{"formula": "AsC2Ti3", "sg": "P6_3/mmc", "xc": "anisotropic Eliashberg theory in r2SCAN", "anisotropic Migdal–Eliashberg critical temperature Tc (r²SCAN, SOC-corrected where applicable) [K]": 13.8}